ordered Sr₀.₇₅Ca₀.₂₅HfO₃ (Pm, monoclinic), Hf_{Ca} defect by r2SCAN with HSE06 band edges → 300 K emission peak width (FWHM) for capture of a VBM hole by the +1 charge state 0.69 eV